DFT results

Q: What does TM give for thorium thallium gold sulfide (ThTlAuS3) [Cmcm]?
A: The optical absorption threshold at 10 per micron is 2.359 eV, the R at 589 nm is 32.55 %, the refractive index at a wavelength of 589 nm is 3.654, the imaginary refractive index (589 nm) is 0.087, the refractive index at a wavelength of 193 nm is 1.990 and the imaginary refractive index (193 nm) is 1.677.